amorphous Ga-Zn oxide (Ga:Zn = 1:2), Zn atom (bonded to 4 O; 2.23 Å from the defect) at interstitial H (charge -1; as a hydroxyl; nearest metals Zn at 2.2 Å, Zn at 2.4 Å, Zn at 2.5 Å, Zn at 2.6 Å and Zn at 2.7 Å)
functional: LAK on r2SCAN geometries
remark: such values missed their lab check; a learned potential made the glass; metals trap two of the electrons, and in HSE06 such forms are almost never as stable as charge +1; includes a lasting rearrangement of the glass
⁶⁷Zn NMR quadrupolar coupling parameter C_Q: 21.7 MHz

amorphous gallium-zinc oxide (1:5 Ga:Zn), Zn atom (bonded to 5 O; to 4 O without the defect; 3.67 Å from the defect) at interstitial H (charge -1; as H on metal; nearest metals Zn at 1.6 Å, Zn at 1.7 Å, Zn at 2.7 Å, Zn at 2.9 Å and Zn at 3.0 Å)
functional: r2SCAN
remark: such values missed their lab check; a learned potential made the glass; usually not the lowest form at this charge; includes a lasting rearrangement of the glass; the sign means little, as η is near 1
⁶⁷Zn NMR quadrupolar coupling parameter C_Q: 15.6 MHz
asymmetry parameter η of the electric field gradient tensor: 0.90